First-principles data

Crystal  System  Theory  Remark  Shortest Rh–Rh bond [angstrom]  Longest Rh-Rh bond distance [angstrom]  Length of the Rh-C bond to the adsorbed species [angstrom]  Smallest r(Rh–Co) to the adsorbed species [angstrom]  Largest Rh(surface)–Co(adsorbate) bond distance [angstrom]
clean Rh(111) surface  surface Rh atom (bonded to 9 Rh, and to C and 2 Co of the adsorbate; 0.1 Å above the adsorbate-free surface's top heavy atom) beside intact adsorbed dicobalt hexacarbonyl tert-butylacetylene, adsorbate coverage of 1.01 per nm²  r2SCAN+rVV10  partly dissociated, with a bond stretched by over 18%; at best metastable, as a reacted form is lower  2.68  2.75  2.01  2.59  2.71